Computed values

a freestanding (110)-oriented tetragonal HfO2 (P42/nmc) thin film with a thickness of 6 cation layers (O exchanged for NH on both surfaces at 1 per 26 Å² each, indexed to lattice parameters 3.6, 3.6 and 5.2 Å) was studied in r2SCAN+rVV10 (remark: not checked against measurements; the film left that phase as it relaxed, and what it became depends on the search; the bare film was held to its symmetry), where its E_sub per O replaced by NH (referenced to the clean slab, NH3 consumed, H2O formed, negative if favored) equals -0.128 eV.